PBEsol predicts that Ge13C (I-4m2) has an average volume per atom of 21 Å³/atom.
PBEsol gives SrSi4O9 (P-6c2) an average electron effective mass of 0.49 m_0.
HSEsol predicts that NiSi2 (Fm-3m) has a computed electronic band gap of 0.0 eV.
HSE06+BSE gives La2InFeO6 (R-3) (remark: not the ground state; doubtful) an E_b (lowest direct exciton) of 0.937 eV, an energy of the first bright exciton of 3.758 eV and an index of refraction at 589 nm (excitons included) of 2.148.
r2SCAN predicts that Li2Tl2SSe3 (C2) has an average volume per atom of 26 Å³/atom.
r2SCAN predicts that Sn2AsS (R-3m) (-3.6% uniaxial strain along [11-20]) (remark: without LO-TO splitting) has a maximum zone-center phonon frequency (no LO-TO splitting) of 164 1/cm.
HSE06 predicts that PtAgCu (P3m1) has an electronic DOS in a window of about ±0.2 eV centered on the Fermi energy of 0.283 states/eV per atom and an avg. Fermi velocity v_F of 10.74 10⁵ m/s.
r2SCAN+D3(BJ) predicts that InSb3Se2Te4 (R3m) has a lowest zone-center optical phonon frequency (negative if imaginary) of 15.95 1/cm.
PET-OMAD-S (machine-learned potential) gives Sr6SiGeO2 (Imm2) (P = 0.5 GPa) an average volume per atom of 25 Å³/atom.
r2SCANh gives Ca2PdSe (R-3m) a computed lowest direct band-gap energy E_dir of 0.910 eV.
HSE06 gives Sc2NiZn (P4/mmm) an incompressibility of 93 GPa.
r2SCAN predicts that SrSnV2O8 (P-3m1) (remark: without LO-TO splitting) has a maximum zone-center phonon frequency (no LO-TO splitting) of 983 1/cm.